{"compound": "tungsten disilicide", "space_group": "I4/mmm, #139", "system": "C11b structure, in compression along [110], other stresses relaxed", "method": "r2SCAN", "remark": "past the first instability in r2SCAN", "compressive true stress σ_true at 16% compressive strain [GPa]": 99.9, "compressive true stress σ_true at 17.4% compressive strain [GPa]": 101.3, "compressive true stress σ_true at 18% compressive strain [GPa]": 101.6, "compressive true stress σ_true at 19% compressive strain [GPa]": 99.0, "compressive true stress σ_true at 20% compressive strain [GPa]": 89.4}